{"formula": "bare Cu(111) surface", "case": "ordered monolayer of the thiol C12H26S (R-SH → RS* + ½ H2, R = dodecyl), 3.64 molecules per nm², 1 per cell", "xc": "rev-vdW-DF2", "remark": "not checked against measurements", "bare-surface work function Φ_0 [eV]": 5.07}